DFT results

Cu2HgSnSeS3 (space group Cm), temperature: 300, mass of: Hg, mass: 112.4; Boltzmann equation in r²SCAN, with Hg's mass set to 112.4 (remark: without scattering by electrons); lattice thermal conductivity along b at 300 K by the Boltzmann equation in r2SCAN, with one element's mass changed: 2.80 W/(m K); lattice thermal conductivity along c at 300 K by the Boltzmann equation in r2SCAN, with one element's mass changed: 2.30 W/(m K)
CaRuO4 (space group P2/c), temperature: 300, grain: 50, mass of: Ca, mass: 24.3; Boltzmann equation in r²SCAN, with Ca's mass set to 24.3 (remark: without scattering by spins); lattice thermal conductivity along b at 300 K by the Boltzmann equation in r2SCAN, with one element's mass changed: 3.19 W/(m K); lattice thermal conductivity along c at 300 K by the Boltzmann equation in r2SCAN, with one element's mass changed: 4.87 W/(m K); mean lattice thermal conductivity in grains of 50 nm at 300 K by the Boltzmann equation in r2SCAN, with one element's mass changed: 2.96 W/(m K)